Computed values

r2SCAN+rVV10 gives the point defect In<sub>Y</sub> (17-fold site) in YSi<sub>3</sub> (I4/mmm, tetragonal) (1 in 8) a density of states within about 0.4 eV of the Fermi level of 0.330 states/eV per atom.
HSE06 gives Sn<sub>6</sub>AuPd<sub>8</sub> (R-3, rhombohedral) a density of states within about 0.4 eV of the Fermi level of 0.323 states/eV per atom.